First-principles data

tetragonal Sr<sub>2</sub>Sb<sub>2</sub>Te in I4/mmm
functional: MS0
remark: doubtful
density of states within about 0.2 eV of the Fermi level: 0.104 states/eV per atom

(100) tetragonal Sr<sub>2</sub>Pd<sub>2</sub>Ag surface in P4/mbm, 7.4 Å film
functional: DFT (LDA)
remark: doubtful
density of states within about 0.2 eV of the Fermi level: 0.367 states/eV per atom

(10-11) trigonal Ta<sub>2</sub>C surface in P-31m, 10.1 Å film
functional: vdW-DF3-opt1
density of states within about 0.2 eV of the Fermi level: 0.514 states/eV per atom

TaRh2 in I41/amd, (101) surface, 7.6 Å film
functional: r2SCAN+SOC
density of states within about 0.2 eV of the Fermi level: 0.697 states/eV per atom